According to DFT-PBEsol, Fe2YGe2 (I4/mmm) has a crystal density of 7.38 g cm⁻³ and a density of states at the Fermi energy of 0.57 per eV per atom.
At the DFT-r2SCAN level, ScFeMnO4 (P4_122) shows a magnetization M of 0.00 μB per atom.
At the DFT-r2SCAN level, Cr2RbCsF6 (P4/m) shows a maximum local magnetic moment of 3.07 Bohr magnetons, a magnetization of 0.00 T and an E(lowest non-FM order) − E(FM) of -9 meV per magnetic atom.
At the DFT-HSE06 level, Li3Mg5SnBi3 (R3m) shows a formation energy per atom of -0.46 eV/atom.
At the DFT-r2SCAN level, BaCaCO3F2 (P6_3/mmc) shows a magnetization M of 0.00 μB per atom.
According to DFT-r2SCAN, PdCs2Sb2 (I4/m) has a formation energy per atom of -0.52 eV/atom.
At the r²SCAN+rVV10 level, Cd2CsSe3 (P1) shows a cell volume per atom of 32.9 Å3/atom.
According to r²SCAN+rVV10, SnTlSbSe3 (P-1) has a magnetization M of 0.00 μB per atom.